Calculations on a Re dopant on a Hf site ($\mathrm{Re_{Hf}}$) in HfO$_4$Zr [P2$_1$] (an ordered alloy, in the growth that favours it most, with chemical potentials relative to the elements of 0 eV for Re and -6.48 eV for Hf) with r2SCAN with HSE06 band edges (remark: not checked against measurements) yield a defect formation energy ΔH$_D$,q (q = -3, E$_F$ = E$_V$) of 14.74 eV, a defect formation energy ΔH$_D$,q (q = -4, E$_F$ = E$_V$) of 19.95 eV and a defect formation enthalpy with the Fermi energy at midgap of 1.18 eV.

With r2SCAN+rVV10 with HSE06 band edges, we obtain for a Sr dopant on a Pb site ($\mathrm{Sr_{Pb}}$) in rock-salt PbSe [Fm$\bar{3}$m] (in the growth that favours it most, with chemical potentials relative to the elements of -3.46 eV for Sr and 0 eV for Pb) (remark: not checked against measurements) a defect formation energy ΔH$_D$,q (q = 0, E$_F$ = E$_V$) of 0.13 eV and a defect formation enthalpy with the Fermi energy at midgap of 0.13 eV.

With r2SCAN+rVV10 with HSE06 band edges, we obtain for Gd on Ga's site in zinc-blende GaSb [F-43m] (in the growth that favours it most, with chemical potentials relative to the elements of -2.83 eV for Gd and -0.42 eV for Ga) (remark: an unsure finite-size correction; the defect may not keep this charge in a larger cell; the guest's 4f shell is frozen; not checked against measurements) a defect formation energy ΔH$_D$,q (q = +1, E$_F$ = E$_V$) of 2.82 eV.

Calculations on a Mn dopant on a Bi site ($\mathrm{Mn_{Bi}}$) in BiSbTe$_3$ [P2/m] (an ordered alloy, in the growth that favours it most, with chemical potentials relative to the elements of -1.18 eV for Mn and -0.55 eV for Bi) with r2SCAN+rVV10 with HSE06 band edges (remark: an unsure finite-size correction; not checked against measurements) yield a defect formation energy ΔH$_D$,q (q = -1, E$_F$ = E$_V$) of 0.37 eV and a defect formation enthalpy with the Fermi energy at midgap of 0.07 eV.